LAK on r²SCAN geometries gives Si-doped In2O3 (Ia-3, 4.8×10²⁰ cm⁻³, 1.56% of In sites substituted) (neutral dopant in a periodic supercell, site coordinated by 6 O, undoped r2SCAN lattice parameters, site symmetry -3, without SOC) (remark: not checked against measurements; another form is close in energy, and other methods may prefer it) a number of conduction electrons per impurity atom of 1.

r²SCAN+rVV10//rev-vdW-DF2 predicts that the reaction CH3CH(CH3)OH* → CH3CH(CH3)O* + H* on Ru(0001) precovered with 2.9 tmm per nm² (1.02 nm² cell, tmm: trimethylenemethane) (remark: the same calculation in rev-vdW-DF2 missed its lab check on clean surfaces' barriers; it binds differently on the clean surface) has a change in transition-state energy from the clean surface, with both energies relative to the gas of 0.80 eV.

ωB97M-V/SMD//B3LYP-D4 gives the aqueous cleavage of the Si-Si bond of SiH(OSiH3)(SiH3)-SiH3 (a cluster model of silicon's native oxide) by water (helped by H3PO4) (associative pathway, 3 additional explicit waters, etchant concentration 1 mol/L) (remark: this method missed its lab check; in ωB97M-V/SMD it lies below a neighboring minimum, so is no barrier from that side) a free energy of the third transition state (2 hydrogen transfers) relative to the isolated reactants at 25 °C of 89.2 kJ mol⁻¹.

HSE06 gives O-site Te (TeO) in m-HfO2 (charge +1, spin 1/2, on the O site with 3 Hf at a mean 2.08 Å, about C1 symmetry, nucleus: Hf with 6 O at 2.02 to 2.29 Å and 1 Te at 2.68 Å, 2.68 Å from the atom with the most spin) (remark: this charge is never the stable one; the isotropic part lacks core polarization) a smallest-magnitude principal value of the ¹⁷⁷Hf hyperfine tensor of 82.5 MHz, a ¹⁷⁷Hf HFC principal value A_ii (second largest in magnitude) of 84.3 MHz and a largest-magnitude principal value of the ¹⁷⁷Hf hyperfine tensor of 119 MHz.